Computed values

B2 TiRu (Pm-3m, no. 221)
functional: DFT-PBE
calculated density: 8.471 g/cm³
nearest-neighbor distance averaged over all atoms: 2.667 Å
a-axis lattice constant: 3.079 Å
Ru-site bond length averaged over the 8 nearest neighbours: 2.667 Å
experiment: a = 3.06 Å (CsCl type)

cubic Na-Tl-Bi compound NaTl2Bi (Fm-3m, no. 225)
functional: DFT-PBE
calculated density: 8.603 g/cm³
nearest-neighbor distance averaged over all atoms: 3.425 Å
a-axis lattice constant: 7.909 Å
Na-site bond length averaged over the 8 nearest neighbours: 3.425 Å

tetragonal lead hafnium tin oxide Pb2HfSnO6 (P4/mmm, no. 123)
functional: DFT-r2SCAN
calculated density: 9.696 g/cm³
nearest-neighbor distance averaged over all atoms: 2.210 Å
a-axis lattice constant: 4.116 Å
lattice parameter c: 8.164 Å
Sn-site bond length averaged over the 6 nearest neighbours: 2.045 Å

Zr2Nb2MoC5 (R-3m)
functional: DFT-PBE
calculated density: 7.422 g/cm³
nearest-neighbor distance averaged over all atoms: 2.258 Å
a-axis lattice constant: 3.220 Å
lattice parameter c: 39.19 Å
Mo-site bond length averaged over the 6 nearest neighbours: 2.220 Å